DFT results

## monoclinic P21/c HfO₂ with 12.5% cation-site Y doping and 3.12% of O sites vacant for charge compensation, 0 GPa, Hf₂₈Y₄O₆₂ quasirandom supercell, single configuration
PBEsol results
min(apc, bpc, cpc): 5.146 Å
length of the middle pseudocubic axis: 5.193 Å
pseudocubic long-axis length: 5.300 Å